Calculated properties

- Ba₂CrO₃F (space group P4/nmm), neutral barium vacancy (next to 9 O), 28-atom cell: r²SCAN+rVV10 calculated widest gap near the Fermi level 0.623 eV, calculated gap between filled and empty levels 0.000 eV
- Mn₃CoSi (space group P2₁3): HSE06 hybrid DFT (remark: doubtful: it includes the strain energy of another functional's geometry) energy of formation 0.28 eV/atom
- Au₃CuIn₂ (space group P4mm), aluminum on the indium site (next to 6 Au and 4 Cu), 1 in 8: r2SCAN meta-GGA lattice constant a 3.574 Å, lattice constant c 8.463 Å, mean distance from the doped site to its 10 nearest neighbours 2.775 Å, change in volume per atom -1.830 %
- Li₂VGeO₅ (space group P4/nmm), magnesium on the lithium site, 25% Mg: optB88-vdW calculated widest gap near the Fermi level 2.424 eV, calculated gap between filled and empty levels 0.000 eV
- Sc3C (space group Immm): HSEsol volume 19.1 Å³/atom
- Ca2LaFe3O9 (space group P-3m1): r2SCAN meta-GGA density of states within about 0.4 eV of the Fermi level 0.230 states/eV per atom, spin polarisation near the Fermi level -18.23 %, largest spin moment on one atom 3.396 μB
- CeRh₂Ge₂(100) surface (space group I4/mmm), 4.1 Å film: SevenNet-0 (machine-learned potential) surface energy 1.13 J/m2
- Lu₄Te₃S₄ (space group C2/m): mBJ calculated band gap 1.72 eV
- perovskite LuGaO3 (space group Pnma), (001) surface, 10.3 Å film: r2SCAN meta-GGA ionization energy 6.47 eV
- Ru₂NiAl₂(110) surface (space group I4mm), 8.3 Å film: MVS work function 4.89 eV
- MgV₂O₆ (space group C2/m), neutral neon interstitial, 54-atom cell: HSE06 hybrid DFT calculated widest gap near the Fermi level 4.181 eV, calculated gap between filled and empty levels 4.181 eV
- ZrCoPt₂, (100) film, about 8 Å thick ({110} on the underlying tetragonal axes), with Ni for the outermost Co: DFT (PBEsol) work function 4.40 eV